Simulation summary

compound  symmetry  system  experimental value  theory  remark  result
Ir₃Zn  P-6m2  -  -  DFT (r2SCAN)  -  magnetic moment 0.00 μB/atom
C in strained Al₁₄Ga₃₁In₃N₄₈ (ε = −0.8%)  -  -  -  Ours   (r²SCAN, Freysoldt)  -  depth of the (+/−) level -0.109 eV; U_eff 0.325 eV; optical ionisation energy 0.995 eV
zinc blende InAs  F-43m  (331) face  InAs (F-43m): surface energy = 0.43 J/m² (single crystal, (110) face, indentation)  r²SCAN+rVV10  may be polar  surface energy 0.89 J/m^2
BaAuGe₃  I4mm  (001) face  -  r²SCAN+rVV10  -  surface energy 1.03 J/m^2